Simulation summary

Task: estimate the r2SCAN result for a Ti substitutional on Ga in GaAs (M_tot = 1 μ_B at q = 0, M_tot = 2 μ_B at q = -1) (remark: one charge would lose its carrier to a band; such values missed their lab check).
Answer: Franck–Condon energy EFC in final charge state 0, from the ground-state geometry of initial charge state -1 0.07 eV, Huang–Rhys factor in charge state 0, starting from the geometry of charge state -1 3.4, effective harmonic phonon energy of the q = 0 potential energy curve in the 0/-1 configuration coordinate diagram 18 meV, Franck–Condon energy EFC in final charge state -1, from the ground-state geometry of initial charge state 0 0.07 eV, Huang–Rhys factor in charge state -1, starting from the geometry of charge state 0 3.4 and effective harmonic phonon energy of the q = -1 potential energy curve in the 0/-1 configuration coordinate diagram 19 meV

Q: What does PBEsol give for wurtzite AlN alloyed with Zn and Ti at 8.33% and 8.33% of the cation sites, respectively ((0001) thin film under 0% biaxial strain, one quasirandom Al40Zn4Ti4N48 supercell) (remark: the same calculation in r2SCAN+rVV10 missed its lab check)?
A: The kt² is 9.2 %.

Q: What does PBEsol give for an isolated Cu adatom on 2 ML of pseudomorphic Mo on Ta(110) (remark: not checked against measurements; the added element's arrangement is assumed)?
A: The lowest hopping diffusion barrier is 0.327 eV.

Task: estimate the LAK on r2SCAN geometries result for a Ga atom (with a share of the trapped electrons; neighbours O at 1.97, 1.97 and 1.98 Å; H at 1.88 Å; nearest metal Zn at 2.37 Å; 1.82 Å from the defect) at an O vacancy holding one H (charge -1; as H on metal; the missing O was bonded to 2 Ga and 1 Zn; nearest metals Ga at 1.8 Å, Zn at 2.0 Å, Ga at 2.4 Å, Zn at 2.5 Å and Zn at 3.1 Å) in amorphous In-Ga-Zn oxide (In:Ga:Zn = 1:3:6) (remark: such values missed their lab check; a learned potential made the glass; it may ionize in a larger cell; metals trap two of the electrons, and in HSE06 such forms are almost never as stable as charge +1).
Answer: quadrupole interaction constant C_Q of the ⁷¹Ga nucleus -20.0 MHz and electric field gradient asymmetry parameter 0.18

Task: estimate the ωB97M-V result for the gas-phase reaction Y(NEtMe)3 + H2O → Y(NEtMe)2(OH) + HNEtMe (remark: not checked against measurements; the saddle lies below the separated products; the reactants first form a complex; the barrier from the reactants' complex may be much higher).
Answer: apparent enthalpy barrier of the single step at 298 K, relative to infinitely separated reactants -89.1 kJ mol⁻¹, Δ‡G (one step, 298 K, 1 bar, from separated reactants) -47 kJ mol⁻¹, Δ‡G (one step, 500 K, 1 bar, from separated reactants) -16 kJ mol⁻¹, Δ‡G (one step, 700 K, 1 bar, from separated reactants) 14 kJ mol⁻¹ and activation entropy ΔS‡ at 298 K and 1 bar, elementary step, referenced to the isolated reactants -143 J/(mol K)

Task: estimate the ωB97X-D3(BJ) result for gaseous Co(C2Me2)(CO)(NO)⁻ (doublet, anion of: (2-butyne)(carbonyl)(nitrosyl)cobalt).
Answer: shortest center-to-ligand Co-C distance 1.765 Å, longest Co–C distance from the central atom to a ligand 1.886 Å, interatomic distance d(Co-N) 1.820 Å, C-Co-C2Me2 angle 125 degrees, C-Co-N bond angle 109 deg and C2Me2-Co-N angle 126 degrees

Task: estimate the r2SCAN result for an excess Mo atom dissolved in porous OSG (SiCOH) at two methyl groups per three Si (charge +1, Fermi level at the gap centre, ⟨lowest-energy site⟩ averaged over the simulation cells) (remark: not checked against measurements; the glass is a bond-switching model).
Answer: solution energy relative to bulk Mo 4.46 eV and solution energy relative to a free Mo atom -1.16 eV

Task: estimate the ωB97X-D3(BJ) result for gaseous RuF3Cl⁻ (quartet, anion of: chlorotrifluororuthenium).
Answer: shortest center-to-ligand Ru-F distance 1.884 Å, longest Ru–F distance from the central atom to a ligand 1.902 Å, interatomic distance d(Ru-Cl) 2.291 Å, smallest chlorine–ruthenium–fluorine angle 91 deg, maximum Cl-Ru-F angle 180 deg and smallest F–Ru–F valence angle 89 deg

Q: What does scalar-relativistic r2SCAN give for the sodium–krypton neutral-atom pair in isolation (lowest-energy electronic state found)?
A: The energy of the highest occupied orbital at an internuclear distance of 1.1 Å is -2.66 eV, the energy of the highest occupied orbital at an internuclear distance of 1.2 Å is -2.73 eV, the energy of the highest occupied orbital at an internuclear distance of 1.3 Å is -2.78 eV, the energy of the highest occupied orbital at an internuclear distance of 1.4 Å is -2.77 eV, the energy of the highest occupied orbital at an internuclear distance of 1.5 Å is -2.74 eV and the energy of the highest occupied orbital at an internuclear distance of 1.6 Å is -2.71 eV.

Q: What does r2SCAN+rVV10 give for bis(2,4-dimethylpentadienyl)ruthenium adsorbed on a full inhibitor layer of acetic acid (bound by AcOH + OH* → C2H3O2* + H2O; 0.7 per nm²) on methylated amorphous SiO2 (a model of SiOCH), with 2.8 Si-CH3 and 1.4 OH per nm² (1.45 nm² cell) (remark: not checked against measurements; one patch of a glass that a learned potential made; the slab may have a lower form)?
A: The molecular E_ads, negative for exothermic adsorption is -0.62 eV.

Task: estimate the a collision-limit estimate on ωB97M-V//PBE0-D3(BJ) result for the gas-phase reaction ZrEt(NMe2)3 → Zr(NMe2)3 + Et (remark: not checked against measurements).
Answer: maximum possible log10 k∞ at 200 °C, k∞ in s⁻¹ -12.5, maximum possible log10 k∞ at 300 °C, k∞ in s⁻¹ -6.9 and maximum possible log10 k∞ at 400 °C, k∞ in s⁻¹ -3.1

Q: What does rev-vdW-DF2 give for the elementary step CHNC* + * → CH* + CN* on Ir(111) (remark: this method missed its lab check)?
A: The activation energy from the adsorbed reactant is 0.76 eV.

Task: estimate the r2SCAN result for an O vacancy holding one H in amorphous InGaZnO4 of low density (5.53 g/cm³) (charge -1, with H bonded to Ga at 1.57 Å, and 2.61 Å from the nearest O) (remark: a learned potential made the glass; this method's wavenumbers just missed their lab check).
Answer: largest harmonic wavenumber of the hydrogen vibrations 1886 cm⁻¹ and net Bader charge of H -0.42 e

Task: estimate the rev-vdW-DF2 on r2SCAN+rVV10 geometries result for the reaction Si-C + H2O → Si-OH + H-C of one molecule with one Si-C bond in bridged organosilica glass (SiCOH) with 25% CH2 and 75% O bridges (simulated as Si32C16O48H32) (single site chosen for a low-energy product: bond length 1.87 Å, Si under attack with 2 O and 2 C neighbors, departing C with 2 H and 2 Si neighbors and angles to the bond of 107°, 111° and 116°) (remark: not checked against measurements; the glass is a bond-switching model).
Answer: insertion energy of the intact molecule from the gas phase to a site beside the bond in the empty glass -0.49 eV

Q: What does r2SCAN-D4//ωB97X-D3(BJ) give for dissociative electron capture by gaseous AlH2(NCO) to give AlH(NCO) + H⁻ (remark: not checked against measurements)?
A: The reaction threshold energy from thermochemistry at 0 K is 2.73 eV.

Task: estimate the PBEsol + Landauer transport result for the Σ25 (710)[001] symmetric tilt grain boundary in fcc Rh (remark: the same calculation in r2SCAN missed its lab check).
Answer: specific resistance (resistance × area) 0.269 fΩ m², average probability of electron reflection 38.9 % and Landauer conductance per unit cross-sectional area 1.444 ×10¹⁵ S/m²

Q: What does r2SCAN give for (111) cleavage through a layer of interstitial H in Al [Fm-3m, no. 225] (Γ_H = 1.61 nm⁻² (1 per 9 primitive 2D cells), cell charge q = 0, cleaved between atomic planes spaced by 2.30 Å)?
A: The rigid decohesion energy at an opening of 0.25 Å is 0.147 J/m^2, the rigid decohesion energy at an opening of 0.45 Å is 0.382 J/m^2, the rigid decohesion energy at an opening of 0.65 Å is 0.628 J/m^2, the rigid decohesion energy at an opening of 0.9 Å is 0.894 J/m^2, the rigid decohesion energy at an opening of 1.4 Å is 1.263 J/m^2 and the rigid decohesion energy at an opening of 2.2 Å is 1.551 J/m^2.

Q: What does PBEsol give for v(C)-mediated N(C) diffusion in 3C-SiC (path: the lowest for long-range travel, charge +1) (remark: not checked against measurements)?
A: The diffusion energy barrier is 3.60 eV.

Q: What does B2GP-PLYP-D3(BJ)//ωB97X-D3(BJ) give for the gas-phase ion-pair formation e⁻ + HfF3(NMe2) → HfF3⁺ + NMe2⁻ + e⁻ (remark: not checked against measurements)?
A: The reaction threshold energy from thermochemistry at 0 K is 11.78 eV.

Q: What does r2SCAN+rVV10 give for a substrate-free ZrO2 film with a thickness of 8 cation layers, cut parallel to the (101) plane of the polar Pca21 crystal (polar axis c, in-plane lattice relaxed, with areas as cut, with 1 × (OH⁻ added on the positive face and H⁺ added on the negative face) per 37 Å² cell) (remark: not checked against measurements; sensitive to the arrangement of H; the k-mesh can miss a band edge)?
A: The ionization energy (IE) of the surface toward which the polarization points is 6.19 eV, the VBM depth below the vacuum level of the negative polar face is 6.28 eV, the depth of the conduction band minimum below the vacuum level of the positive polar face is 2.04 eV, the electron affinity (EA) on the face with negative polarisation charge is 2.12 eV and the calculated band-gap energy (counting any surface states) is 4.15 eV.

Task: estimate the RPBE on rescaled r2SCAN geometries result for a substrate-free layer, 1.14 nm thick, parallel to the (110) plane of NiSi2 [Fm-3m, no. 225] (6 monolayers).
Answer: Fermi-level DOS per atom 0.229 states/(eV atom)

Q: What does LDA give for perovskite (SrTiO3)_4 containing 3 substitutional Ba at Sr positions (lowest arrangement found, (001) film at -1% biaxial strain, space group P4mm, pseudocubic axes a ≤ b) (remark: not checked against measurements; functionals give different space groups; for one orientation of the dopants; the cell is polar, so this may be a frozen ferroelectric's response; omits the quantum motion that keeps real SrTiO3 non-polar; includes local shifts around the defects)?
A: The point-charge polarization with formal ionic charges is 16.7 μC/cm².

Q: What does r2SCAN give for an In atom (neighbours O at 2.15, 2.17, 2.17, 2.21, 2.24 and 2.31 Å; nearest metal Zn at 3.14 Å; 4.86 Å from the defect) at an O vacancy (charge +1; the missing O was bonded to 2 In and 1 Ga; nearest metals Ga at 1.7 Å, In at 2.2 Å, In at 2.4 Å, Ga at 3.2 Å and Zn at 3.4 Å) in amorphous In-Ga-Zn oxide (In:Ga:Zn = 3:1:2) (remark: not checked against measurements; a learned potential made the glass; it may ionize in a larger cell; this method's Ga and In couplings were 30 to 70% too small in two measured radicals; the isotropic part lacks core polarization; this form is never the stable one in HSE06)?
A: The isotropic hyperfine interaction with the indium-115 nucleus is 65.6 MHz, the ¹¹⁵In hyperfine coupling tensor principal component (smallest in magnitude) is 64.0 MHz, the principal value of A(¹¹⁵In) with the second-largest magnitude is 64.3 MHz and the ¹¹⁵In A-tensor principal value (largest by absolute value) is 68.6 MHz.

Task: estimate the LDA result for SrTiO3 with the perovskite structure (monodomain epitaxial (111) film, misfit strain 0%, P-1 symmetry, a ≤ b ≤ c in pseudocubic notation, at 0 K and constant strain) (remark: the same calculation in r2SCAN+rVV10 missed its lab check; a very soft mode makes the permittivity uncertain normal to the film; functionals disagree over twofold along one direction; functionals disagree on whether it's polar; omits the quantum motion that keeps real SrTiO3 non-polar).
Answer: smallest eigenvalue of the static dielectric tensor 421, median eigenvalue of the static permittivity tensor εs 870 and static relative permittivity εr (maximum principal value) 1510

Q: What does r2SCAN+rVV10 give for an inhibitor layer of CF3COOH (bound by CF3COOH → C2OF3* + O* + ½ H2) on bare molybdenum(110) (1.54 nm² surface unit cell, packing density 0.7 molecules/nm²) (remark: the first product reacted further)?
A: The fractional surface coverage by the molecules' van der Waals spheres is 0.18, the diameter of the largest pinhole in the layer is 8.6 Å and the mean vertical distance from the surface to the molecules' topmost atoms is 3.8 Å.

Q: What does r2SCAN + T-matrix and Boltzmann transport give for a Sb substitutional on B in cubic BAs [F-43m, no. 216] (q = +2, n_def = 1 × 10²⁰ cm⁻³, no scattering by free carriers) (remark: this method missed its lab check on dopants that give free carriers)?
A: The lattice thermal conductivity at room temperature with defect scattering from the mass difference only is 143 W m-1 K-1 and the κ_lat at room temperature with the defect modeled as a pure force-constant perturbation is 197 W m-1 K-1.

Q: What does rev-vdW-DF2 give for the Al/Ni-terminated (110) face of NiAl with one phosphorus atom substituted at a top-layer aluminum site?
A: The Δz of P from the topmost clean-surface atoms (positive outward) is -0.15 Å, the shift of P from its lattice site is 0.15 Å, the shortest d(P–Ni) is 2.38 Å, the q_Bader(P) is -0.48 e and the largest host-lattice atomic displacement u_max is 0.12 Å.

Task: estimate the scalar-relativistic PBE0 result for an isolated pair of neutral Mo and Pd atoms (lowest electronic state found, head-on collision, by centre-of-mass energy) (remark: not checked against measurements).
Answer: r_min at 1000 eV 0.688 Å and r_min at 3000 eV 0.4875 Å

Task: estimate the CCSD(T)//ωB97X-D3(BJ) result for the gas-phase dissociative electron attachment e⁻ + SiEt2Cl2 → SiEtCl2⁻ + C2H5 (remark: not checked against measurements).
Answer: reaction threshold energy from thermochemistry at 0 K 1.62 eV

Q: What does r2SCAN-D4/SMD//B3LYP-D4 give for the aqueous cleavage of the Hf-O bond of Hf(OH)3-OY(OH)2(H2O) (a cluster model of doped or mixed HfO2) by HF with H3O⁺ (pathway with the new ligand coordinating to the metal first, 3 additional explicit waters, preformed etchant complex at 1 mol/L) (remark: this method missed its lab check; includes the metal's uptake of water; the metal may hold too few waters; forms with a further bridge, which can be much lower, were left out)?
A: The free energy of the product complex with respect to the isolated reactants at 25 °C is -179.9 kJ mol⁻¹.

Q: What does r2SCAN+rVV10//rev-vdW-DF2 give for the reaction Al(CH3)2(Cp)* → Al(CH3)2* + (Cp)* on Al/Ir-terminated IrAl(110) (remark: this method puts whole depositions too far uphill)?
A: The ΔE_rxn (species adsorbed separately) is 0.39 eV.

Task: estimate the r2SCAN+rVV10 result for 2,2,6,6-tetramethyl-3,5-heptanedione (enol) adsorbed on Si0.5Ge0.5(100)-(2×1), with one H on each dimer atom (coverage 0.41 per nm², intact) (remark: not checked against measurements; one random arrangement of the alloy; at best metastable, as a reacted form is lower in r2SCAN+rVV10).
Answer: Ead (negative values indicate attraction to the surface) -0.52 eV